Simulation summary

At the r2SCAN level, monoclinic Y2Pt6Al intermetallic in #12 (biaxial ε∥ = -1.5%, (001) plane) shows a lattice constant a of 9.456 Å, a lattice constant b of 5.496 Å, a lattice constant c of 6.326 Å, a density of 14.31 g/cm³, a mean distance to the nearest neighbour of 2.583 Å and a shortest distance from Y to its first shell of neighbours of 2.938 Å. According to r2SCAN, tetragonal GePbTe6 in #123 (biaxial ε∥ = +0.8%, (110) plane) has a lattice constant a of 6.309 Å, a lattice constant c of 6.416 Å, a density of 6.799 g/cm³, a mean distance to the nearest neighbour of 3.154 Å, a shortest distance from Te to its first shell of neighbours of 3.154 Å and a longest distance from Te to its first shell of neighbours of 3.208 Å. At the HSE06+D3 level, trigonal Pt2S7Se3Sn3 in #156 shows a lattice constant a of 3.643 Å, a lattice constant c of 29.13 Å, a density of 5.990 g/cm³ and a mean distance to the nearest neighbour of 2.518 Å. At the r2SCAN level, tetragonal hafnium tantalum germanide HfTaGe in #129 (P = 7.5 GPa) shows a lattice constant a of 3.777 Å, a lattice constant c of 7.349 Å, a density of 13.69 g/cm³, a mean distance to the nearest neighbour of 2.705 Å, a shortest distance from Ge to its first shell of neighbours of 2.722 Å and a longest distance from Ge to its first shell of neighbours of 2.763 Å.